Calculations on the recoil ejection of SiCl(OH) from the surface of α-quartz SiO2(0001) with 9.7 geminal silanols per nm², then modified (OH replaced by Cl: 0.7 per nm²) (kick along the outward normal to the group SiCl(OH) as a whole, which has 2 Si-O bonds to the surface and whose Si lies 1.60 Å below the highest atom, 1.44 nm² cell at 0 K, one trajectory after a recoil of 21.83 eV, the departing fragment being the kicked atoms with any ligands that hung on them, less any that have broken away) with r²SCAN molecular dynamics yield a maximum backward pull on the departing fragment of 9.30 eV/Å and a Δz at F_max for the departing fragment of 1.02 Å.
With r²SCAN molecular dynamics, we obtain for the recoil ejection of AlF from the surface of fluorinated α-Al2O3(0001), with 15.3 bridging F per nm², then modified (O replaced by 2 F: 0.7 per nm²) (centre-of-mass kick of 17.78 eV on AlF along the outward normal, anchored by 3 Al-F bonds, Al 1.63 Å under the highest atom, 1.37 nm² cell, 0 K, one trajectory, fragment defined as the kicked atoms plus attached ligands, excluding any that came off) a maximum backward pull on the departing fragment of 8.38 eV/Å and a Δz at F_max for the departing fragment of 1.03 Å.
Calculations on the recoil ejection of HfCl from the surface of amorphous HfO2 with 6.7 OH per nm², then modified (OH replaced by Cl: 6.7 per nm²) (kick along the outward normal to the group HfCl as a whole, which has 2 Hf-O and 3 Hf-Cl bonds to the surface and whose Hf lies 2.37 Å below the highest atom, 1.19 nm² cell at 0 K, one trajectory after a recoil of 15.26 eV, the departing fragment being the kicked atoms with any ligands that hung on them, less any that have broken away) with r²SCAN molecular dynamics (remark: a learned potential made the glass) yield a maximum backward pull on the departing fragment of 7.29 eV/Å and a Δz at F_max for the departing fragment of 1.34 Å.